Computed values

formula	symmetry	system	theory	remark	result
KHSe3	P-1, #2	(1 0 0) slab, 18.9 Å slab	PBEsol+D3(BJ)	doubtful: it includes the strain energy of another functional's geometry	surface energy 0.43 J/m²
Cd4HgZn3Se8	P3m1	S substituting for Se (site 4 of 8), 1 in 24	DFT-PBEsol	-	substitution energy -0.24 eV
Sr2AgGa	Amm2, #38	-	MACE-MPA-0 (machine-learned potential)	doubtful: it relaxed to a cell whose proportions differ from the given one's by over 8%	shear modulus (Hill average) 10.17 GPa; Young's modulus (Hill average) 26.73 GPa; Poisson's ratio (Hill average) 0.314; longitudinal speed of sound in a polycrystal 2.845 km/s; transverse speed of sound in a polycrystal 1.481 km/s; elastic Debye temperature 156.1 K
Sc2GeTe	R-3m, #166	neutral missing scandium atom, 28-atom supercell, elemental reference states	DFT-PBEsol	-	formation energy 3.96 eV
PtAgBi6	R-3, #148	(11-20) slab, 3.5 Å slab	PET-MAD-S 1.6 (machine-learned potential)	-	surface energy 0.44 J/m²
SiGeO4	C222_1, #20	-	DFT-r2SCAN	-	electron effective mass 0.51 electron masses
BaWO4	C2/c	Cd substituting for W, 1 in 4	DFT-PBEsol	-	substitution energy 12.83 eV
InGa5Te4S2	Cm, #8	free-standing 2D crystal, 1-layer	r²SCAN+D3(BJ)	-	cleavage energy 0.25 J/m²
VMo4Ge3	I4/mcm, #140	-	PET-MAD-S 1.6 (machine-learned potential)	-	lowest optical phonon at the zone centre (negative if imaginary) 107.4 cm⁻¹
SrZnAsF	P4/nmm, #129	(1 0 0) slab, 4.1 Å slab	DFT-HSE06	-	mean distance to the nearest neighbour 2.416 Å; distance between the film's outermost nuclei 2.900 Å; shortest distance between two atoms 2.385 Å
Ga4AlSb5	I-4m2, #119	-	PET-OMAD-S (machine-learned potential)	-	shear modulus (Hill average) 26.88 GPa; Young's modulus (Hill average) 68.01 GPa; elastic constant C11 89.55 GPa; elastic constant C12 18.92 GPa; elastic constant C13 36.49 GPa; elastic constant C33 71.92 GPa
HfZrGe2As2	P4mm	neutral As vacancy (9-fold site), 24-atom cell	DFT-r2SCAN	-	mean outward shift of the defect site's first shell of neighbours 0.020 Å; largest shift of a host atom 0.104 Å
MnFe2Ni2	R-3m, #166	-	r²SCAN+rVV10	-	density of states within about 0.4 eV of the Fermi level 0.744 states/eV per atom; spin polarisation near the Fermi level -59.99 %; largest spin moment on one atom 3.638 μB
NaRhS2	P-3m1, #164	(11-20) slab, 7.2 Å slab	mTASK	-	electron affinity 3.48 eV
CoPdO3	R-3, #148	-	DFT-r2SCAN	-	lattice constant a 4.958 Å; lattice constant c 13.88 Å
Cs2PbCrCl6	I4/m, #87	substitutional bismuth impurity at the lead site, substituted fraction x = 1/4	AM05	-	density of states within about 0.4 eV of the Fermi level 0.171 states/eV per atom; spin polarisation near the Fermi level 99.54 %; net spin moment of the cell 17 μB; largest spin moment on one atom 3.658 μB
Sc2Ni3Sn2	R3m	neutral Ni vacancy (11-fold site), 28-atom cell	GAM	-	density of states within about 0.4 eV of the Fermi level 0.668 states/eV per atom
Mg3Pt4Zn	C2/m, #12	substitutional mercury impurity at the zinc site, substituted fraction x = 1/4	DFT-PBEsol	-	density of states within about 0.4 eV of the Fermi level 0.257 states/eV per atom
SrS3	Aea2, #41	(0 1 0) slab, 16.1 Å slab	v2-sregTM	-	ionization energy 5.06 eV
Sr3Au4Al2	C2/m	Cu substituting for Au (3-fold site), 1 in 12	DFT-HSE06	-	substitution energy 1.23 eV
Mo5Pt4	I4/mmm, #139	-	MEAM (force field)	-	volume 15.0 Å³ per atom
In4NP2As	Pmm2, #25	neutral interstitial hydrogen, 32-atom supercell, elemental reference states	r²SCAN+SOC	doubtful: it includes the strain energy of another functional's geometry	formation energy 0.50 eV
La2RhAs2	P6_3/mmc, #194	(10-10) slab, 11.0 Å slab	rev-vdW-DF2	doubtful: it includes the strain energy of another functional's geometry	surface energy 1.36 J/m²
D03 Mn3Si	-	substitutional gold impurity at the silicon site, substituted fraction x = 1/8	DFT-PBEsol	doubtful	lattice constant a 5.610 Å; mean distance from the doped site to its 8 nearest neighbours 2.550 Å; change in volume per atom 2.468 %
B3PAsSb	Cm	-	MACE-MPA-0 (machine-learned potential)	-	volume 14.5 Å³ per atom
AgZn4	I4/m, #87	(1 1 0) slab, 8.7 Å slab	SCAN+rVV10	doubtful: it includes the strain energy of another functional's geometry	surface energy 1.26 J/m²
Ga6P2As3Sb	Pmm2, #25	neutral antimony antisite on the phosphorus site, 24-atom supercell, elemental reference states	PET-MAD-S 1.6 (machine-learned potential)	-	formation energy 0.82 eV
La6Ga2NO	Fm-3m, #225	neutral missing lanthanum atom, 30-atom supercell, elemental reference states	DFT-r2SCAN	-	formation energy 1.45 eV
V4GaC2	Cmcm, #63	substitutional indium impurity at the gallium site, substituted fraction x = 1/6	r²SCAN+SOC	-	substitution energy 1.59 eV
Sr4IrO6	R-3c, #167	substitutional tin impurity at the iridium site, substituted fraction x = 1/4	DFT (LDA)	doubtful: it includes the strain energy of another functional's geometry	substitution energy -2.02 eV
Rb2TeCl2Br4	I4/m, #87	(1 0 1) slab, 12.2 Å slab	DFT-PBEsol	-	theoretical smallest direct gap 2.306 eV
ZrPd3Ge3Si	Pm, #6	-	DFT-r2SCAN	-	lattice constant a 6.004 Å; lattice constant b 3.298 Å; lattice constant c 6.786 Å